Cl at the Σ3 (111)[1-10] symmetric tilt grain boundary in fcc Ir (one solute atom per 0.77 nm²) was studied in GGA-PBEsol (remark: the same calculation in r2SCAN missed its lab check), where its minimum segregation energy over all sites, relative to a substitutional site in bulk Ir (negative if bound) equals -0.17 eV.